formula  symmetry  system  theory  remark  result
second transition state in the aqueous cleavage of the Si-O bond of Si(OH)3-OZr(OH)3 (a cluster model of a silicate of Zr) by H3PO4  -  3 further explicit waters, etchant at 1 mol/L, associative path; at this point: Si-O breaks  B3LYP-D4/C-PCM  -  Si–O distance to the leaving group 2.326 Å; modulus of the imaginary frequency ωi 141 1/cm
a-InGaZnO4 model prepared by cooling at 3 K/ps  -  Zn atom (bonded to 4 O; 3.54 Å from the defect) at interstitial H (charge +1; as a hydroxyl; nearest metals Zn at 2.6 Å, Ga at 2.6 Å, Zn at 2.7 Å, In at 2.8 Å and In at 3.2 Å)  LAK on r2SCAN geometries  such values missed their lab check; a learned potential made the glass; includes a lasting rearrangement of the glass  C_Q(⁶⁷Zn) -13.1 MHz
gaseous Ru(NH2)2  -  name: diamidoruthenium  PBE0-D3(BJ)//ωB97X-D3(BJ)  not checked against measurements; a structure keeps a stray imaginary mode  vertical photodetachment energy of the anion 1.00 eV
gaseous CF3COF  -  name: trifluoroacetyl fluoride  ωB97M-V without VV10//ωB97X-D3(BJ)  -  permanent dipole moment 0.70 D; isotropic static electronic polarizability 4.79 Å3
single Sr atom on freestanding pristine monolayer 1T-TiS2  -  where it lands  r2SCAN+rVV10  -  Sr Bader charge 1.57 e; shortest Sr–S distance d_min 2.73 Å
the reaction Pt(cod)* → Pt(cyclo[CH2CH2CHCHCH2CHCHCH])* + H* on Si-terminated PtSi(011) (axes b < a < c)  -  cod: 1,5-cyclooctadiene  harmonic transition-state theory on optB88-vdW//rev-vdW-DF2  the same calculation in rev-vdW-DF2 missed its lab check on barriers  decadic logarithm of the forward rate coefficient in s⁻¹ at 200 °C 2.2; decadic logarithm of the forward rate coefficient in s⁻¹ at 300 °C 3.9; decadic logarithm of the forward rate coefficient in s⁻¹ at 400 °C 5.2; lg(k_rev/s⁻¹) at 300 °C, site-normalised, unit coverages -1.1
adsorbed CCHCO on Ir(211)  -  -  optB88-vdW//rev-vdW-DF2  the same calculation in rev-vdW-DF2 missed its lab check  formation energy w.r.t. CH4(g) + H2O(g) + H2(g) 3.18 eV
monoclinic hafnia  No. 14  native Hf interstitial (Hf_i), charge +3, spin 1/2, about C1 symmetry, nucleus: Hf with 7 O at 2.00 to 2.33 Å and 1 Hf at 2.56 Å, 2.56 Å from the atom with the most spin  HSE06  hardly checked against measurements for such a metal; the orbital term is left out, and may be large; the isotropic part lacks core polarization  ¹⁷⁷Hf isotropic hyperfine parameter a_iso 19.2 MHz; b(¹⁷⁷Hf) in A∥ = a + 2b 14.1 MHz
H2O at the mono-Cl-terminated Si(111) surface, one Cl per topmost Si  -  coverage 0.87 per nm², intact  RPA+rSE@PBEsol//r2SCAN+rVV10  not checked against measurements  adsorption energy, negative when adsorption is favourable -0.14 eV
Ca-substituted polar orthorhombic HfO2 with Ca on 6.25% of cation sites and 3.12% of the O sites vacant to compensate it  -  (111) film at 0% biaxial strain, one quasi-random Hf30Ca2O62 cell, single domain, axis 1 the long one and 3 along the polarization as counted from fluorite  r²SCAN  not checked against measurements  d33,eff of a clamped film along the film normal -2.01 pm/V
O/ML-MoS2 at 2.9 O per nm²  -  reaction O(g) → O(surface), 1.40 nm² cell  RPBE//r2SCAN+rVV10  not checked against measurements; this coverage is unstable against its neighbours, or a lower structure was missed  cumulative average reaction energy up to this coverage, starting from zero -3.13 eV
gaseous SiMe(OEt)  -  name: ethoxo(methyl)silicon  ωB97M-V//ωB97X-D3(BJ)  -  E(cation//cation) − E(cation//neutral) -0.48 eV
wurtzite Al0.75Sc0.25N with B on 8.33% of the cation sites  -  (0001) film at +3% biaxial strain, one quasi-random Al32Sc12B4N48 cell, single domain  r²SCAN  not checked against measurements  stiffness coefficient C11 269 GPa; stiffness coefficient C12 112 GPa; stiffness coefficient C13 113 GPa; stiffness coefficient C33 180 GPa; stiffness coefficient C44 117 GPa
amorphous Ga-Zn mixed oxide with a molar Ga-to-Zn ratio of 1:5  -  O atom (bonded to 1 Ga and 3 Zn at 1.82 to 2.08 Å), defect-free, quenched sample 2  r²SCAN  such values missed their lab check; a learned potential made the glass  NQCC C_Q for ¹⁷O -2.67 MHz; electric field gradient asymmetry parameter 0.84
NiAl  Pm-3m  free-standing 1.07 nm diameter [111] nanowire, 38 atoms per repeat, as Al19Ni19, 300 K, current along the wire  RPBE on rescaled r2SCAN geometries  not checked against measurements  ballistic conductance Gb 10.4 G₀; conductance per unit cross-section in the ballistic limit 0.868 ×10¹⁵ S/m²; area-normalized ballistic conductance relative to bulk 0.829; ratio of electrical conductivity to that of the bulk for a common constant relaxation time 0.665
an isolated pair of neutral Cl and Nb atoms  -  lowest electronic state found, head-on collision, by centre-of-mass energy  scalar-relativistic PBE0  not checked against measurements  internuclear separation at closest approach for E = 1000 eV 0.544 Å; internuclear separation at closest approach for E = 3000 eV 0.3716 Å
threefold-coordinated As with a dangling bond (bonded to one Al, one Ga and one In) near the interface of Al2O3 on As-terminated (001) In0.5Ga0.5As  -  1.0 Å into the In0.5Ga0.5As from interface 2, the lower As-terminated (001) face of In0.5Ga0.5As against Al2O3, total charge 0, reaction: As-H + HF → As-F + H2  HISS  one path at one site in one model; an end point may not be fully relaxed; more than one step, with one saddle converged; not checked against measurements  backward barrier 0.08 eV
reaction Sc(N(CH3)2)2* + H* → Sc(N(CH3)2)* + HN(CH3)2* on Al/Sc-terminated Al3Sc(111)  -  -  harmonic transition-state theory on r2SCAN+rVV10//rev-vdW-DF2  the same calculation in rev-vdW-DF2 missed its lab check on barriers; the saddle is only one stage's, and another may be higher; DFT didn't follow the whole path  common logarithm of the rate constant of the forward reaction in s⁻¹ per site, at 200 °C and unit coverages -0.5; common logarithm of the rate constant of the forward reaction in s⁻¹ per site, at 300 °C and unit coverages 2.2; common logarithm of the rate constant of the forward reaction in s⁻¹ per site, at 400 °C and unit coverages 4.0; lg(k_rev/s⁻¹) at 300 °C, site-normalised, unit coverages 9.8
monoclinic P21/c HfO2 co-doped with Gd (12.5%) and Ta (12.5%) on the cation sublattice  -  stress-free, one quasi-random Hf24Gd4Ta4O64 cell  LDA  not checked against measurements  shortest axis of the pseudocubic unit cell 5.072 Å; intermediate pseudo-cubic cell parameter 5.180 Å; longest pseudocubic lattice constant 5.222 Å
elementary step N2H4(ad) → NH2NH(ad) + H(ad) on acac-modified Rh(111) (ligand density 1.9 nm⁻²)  -  1.57 nm² cell, acac: acetylacetonate  harmonic transition-state theory on r2SCAN+rVV10//rev-vdW-DF2  the same calculation in rev-vdW-DF2 missed its lab check on clean surfaces' barriers; the barrier may be too high, as the path starts above the reactants' lowest state; the slab's lower magnetic state isn't used  decadic logarithm of the forward rate coefficient in s⁻¹ at 200 °C 1.2; decadic logarithm of the forward rate coefficient in s⁻¹ at 300 °C 3.4; decadic logarithm of the forward rate coefficient in s⁻¹ at 400 °C 5.0; lg(k_rev/s⁻¹) at 300 °C, site-normalised, unit coverages 3.1
amorphous 1:1:2 indium-gallium-zinc oxide  -  O atom (bonded to 3 In and 1 Zn; 3.03 Å from the defect) at an O vacancy (charge 0; the missing O was bonded to 1 Ga and 2 Zn; nearest metals Ga at 1.5 Å, Zn at 1.6 Å, Zn at 1.7 Å, Zn at 3.2 Å and Ga at 3.3 Å)  r²SCAN  not checked against measurements; a learned potential made the glass; with the core hole its sign may differ  O 1s binding energy shift in the initial-state approximation, relative to the O mean in the pristine film -0.52 eV; initial-state O 1s core-level shift (CLS) from the same atom's binding energy in the pristine structure -0.03 eV
gaseous Si(OMe)3(OSiMe3)  -  -  PBE0-D3(BJ)  -  dipole moment μ 0.68 D; energy of the highest occupied molecular orbital -7.96 eV; theoretical E_LUMO − E_HOMO 7.71 eV; zero-point vibrational correction 644.0 kJ mol⁻¹; S° at T = 298 K 600 J/(mol K); harmonic wavenumber of the strongest infrared band 1084 1/cm
gaseous MoOF  -  10 Pa in 100 Pa of N2  unimolecular rate theory on PBE0-D3(BJ)  the same calculation in ωB97M-V missed its lab check on main-group rates  upper bound on the total one-step unimolecular decomposition rate constant, as log10(k/s⁻¹), at 100 °C -69.5; upper bound on the total one-step unimolecular decomposition rate constant, as log10(k/s⁻¹), at 200 °C -52.8; upper bound on the total one-step unimolecular decomposition rate constant, as log10(k/s⁻¹), at 300 °C -41.9; upper bound on the total one-step unimolecular decomposition rate constant, as log10(k/s⁻¹), at 400 °C -34.3
reaction Ru(EtCp)* → Ru(cyclo[C(CHCH3)CHCHCHCH])* + H* on Ru(10-11)  -  -  r2SCAN+rVV10//rev-vdW-DF2  this method puts whole depositions too far uphill  reaction energy for separately adsorbed reactants and products -0.59 eV
gaseous NbF3  -  -  ωB97M-V//PBE0-D3(BJ)  a ground state's spin is unsure  energy of the BS singlet above the triplet 6.4 kJ mol⁻¹
an interstitial H2 molecule in amorphous In-Ga-Zn oxide (In:Ga:Zn = 1:3:2)  -  mean over sites beside voids, Fermi level at the conduction band minimum, against H2 gas  HISS  a learned potential made the glass; not checked against measurements  E_f(intact H2, q = 0) 0.18 eV
Σ75 (7-51)[11-2] symmetric tilt grain boundary in diamond-cubic C  -  -  HSE06  from thin grains and few k-points, so it can be tenths of an eV off; the cell has a built-in field  theoretical electronic band gap 5.64 eV; highest occupied level relative to the bulk VBM -0.18 eV; lowest empty level relative to the bulk CBM 0.10 eV
yttrium molybdenum silicide (Y2Mo3Si4)  No. 14  r2SCAN structure, axes c < a < b  PBEsol  -  Fermi velocity averaged over the Fermi surface 2.28 ×10⁵ m/s
gas-phase dissociation α-terpinene⁺ → C10H15⁺ (SMILES C[C](C)C1=CC=C(C)CC1) + H  -  parent molecule: 1-isopropyl-4-methyl-1,3-cyclohexadiene  ωB97M-V//ωB97X-D3(BJ)  not checked against measurements  D(0 K) 2.10 eV
HI* + Cl* → HCl* + I* on Mo(110) predosed to 8.9 Cl per nm²  -  1.12 nm² cell  optB88-vdW//rev-vdW-DF2  the same calculation in rev-vdW-DF2 missed its lab check on clean surfaces' barriers; it binds differently on the clean surface  TS energy shift, covered minus clean surface, gas-referenced 2.75 eV
zinc-blende AlN co-doped with 4.17% Ti on the cation sublattice and 4.17% C on the anion sublattice  -  stress-free, one quasi-random Al46Ti2C2N46 cell  r2SCAN+rVV10  not checked against measurements  unit-cell parameter a 4.383 Å
ZrO2 (zirconium dioxide)  No. 29  Al interstitial (Al_i)  DD-RSH-CAM  a lower state may be missing; this method missed its lab check  E(3+/0) - E_VBM 5.37 eV; E_CBM - E(3+/0) 1.10 eV; E(0/1-) - E_VBM 5.41 eV; E_CBM - E(0/1-) 1.05 eV